Computed values

Hf on Si's site near the interface of SiO2 on the polar faces of 4H-SiC (2.5 Å into the amorphous SiO2 from interface 2, the C face, (000-1), of 4H-SiC against SiO2, at a site bonded to 1 C + 3 O) was studied in hybrid DFT (HSE06) (remark: one site in one model; shallow levels aren't counted; includes a wider rearrangement of the stack; its rebonding leaves an atom further out short of a bond), where its trap charge state in equilibrium with E_F at E_v of 4H-SiC equals 1 e and its lowest-formation-energy charge state at the 4H-SiC conduction band minimum equals -2 e.